Computed values

Cu1 Ga1 Hg2 S4 (space group No. 82), Ga_{Cu}, in the growth regime where the defect forms most readily by r2SCAN with HSE06 band edges (remark: further charges may be stable) => midgap formation energy -0.09 eV
Li4 Nb3 O12 Ta1 (space group No. 146), Mg_{Li}, at (0, 0, 0.5) on Wyckoff site 3a, growth optimized to form this defect by r2SCAN with HSE06 band edges (remark: further charges may be stable) => midgap formation energy -1.39 eV
orthorhombic BaZn2As2, Al_{Zn}, 4c site (0.05, 0.25, 0.62), most favorable growth conditions for this defect by r2SCAN with HSE06 band edges (remark: further charges may be stable) => midgap formation energy 0.26 eV
HfS3 (hafnium trisulfide) (space group No. 63), F_{S}, 4c site (0, 0.72, 0.25), most favorable growth conditions for this defect by r2SCAN+rVV10 with HSE06 band edges => midgap formation energy 1.31 eV